1. MgMnPd6 in I4mm, neutral Mg vacancy, 32-atom cell: DFT (r2SCAN) mean radial shift ⟨Δr⟩ of the defect's first neighbours (negative if inward) -0.031 Å, largest displacement of a host atom 0.039 Å
2. β-USi2 in P6/mmm, (11-20) surface plane, 6.0 Å thick: PBEsol+SOC (remark: doubtful: differences from other cells or methods may come from unequal k-meshes, smearings or other settings) surface energy σ 1.55 J/m^2
3. YPdAs, thin (100)-oriented layer, film thickness ~14 Å, plane indexed on the ordered lattice, Lu replacing the outermost Y atoms: HSEsol (remark: doubtful: this k-mesh is coarse for a metal) electron work function 2.52 eV
4. HfV6P4 in P-6m2, neutral v_V (11-fold site), 33-atom cell, chemical potentials of the pure elements: r2SCAN+SOC (remark: doubtful: it includes the strain energy of another functional's geometry) E_f 2.53 eV
5. PtPd2Au in C2/m, (11-20) surface plane, 8.3 Å thick: DFT (r2SCAN) mean NN distance 2.703 Å, extent of the slab's atomic coordinates along the surface normal 7.178 Å, smallest interatomic separation 2.580 Å
6. V5Se4 in I4/m, Si_V (12-fold site), substitution level 1/15: PBEsol+DMFT largest lasting magnetic moment of any d shell in the paramagnetic regime 0.345 Bohr magnetons, highest instantaneous on-site magnetic moment of the d electrons 1.898 Bohr magnetons
7. Sc4Mn4Si3Ge in Pm: HISS net magnetization 1.28 Bohr magnetons per atom
8. HfNbAg in P4/nmm, (100) surface plane, 6.8 Å thick: DFT (r2SCAN) electron work function 3.66 eV